According to a mean-field microkinetic model on r2SCAN+rVV10//rev-vdW-DF2 (worse than guessing on published processes), thermal ALD Rh on Rh(100), pulse sequence [RhCl(CO)2]2 → O3 (doses: 10 Pa for 2 s then 100 Pa for 10 s, with 5 s purges) (remark: this model missed its lab check; the model has no sink for the precursor's carbon, so any that stays limits growth; saturation is unsure, as dense layers rebuild the surface; unlimited, CVD-like growth from an endless supply of gas) has a net GPC (Rh, 400 °C) of 130 atoms/nm².